Simulation summary

1. Hf2ZrGa3 (#65), (001) plane strained biaxially by +2.25%: rMS-RPBEl calculated band gap 0.00 eV
2. Al2S2Te (#109): hybrid DFT (HSE06) hole mass (harmonic mean over directions) 1.721 m_e, shear modulus (Hill average) 21.35 GPa, Young's modulus (Hill average) 51.54 GPa, elastic constant C11 65.65 GPa, elastic constant C12 9.39 GPa, elastic constant C13 15.23 GPa
3. LiSb3O4I2 (#38): SevenNet-l3i5+D3(BJ) (machine-learned potential) bulk modulus 51 GPa
4. TaVCSi (#164): rMS-RPBEl calculated band gap 0.00 eV
5. W2TiSiC4 (#156), (0001) plane strained biaxially by -1%: DFT (LDA) density of states within about 0.2 eV of the Fermi level 0.470 states/eV per atom
6. NbMnRuIr (#216), (111)-plane biaxial strain: +1%, cell clamped out of plane: PET-OMat-S (machine-learned potential) (remark: without LO-TO splitting) highest zone-center phonon 211 cm⁻¹
7. In4Se5S (#6): hybrid DFT (HSE06) calculated smallest direct gap 1.644 eV
8. BaAg2AlSn (#44): hybrid DFT (HSE06) density of states within about 0.2 eV of the Fermi level 0.316 states/eV per atom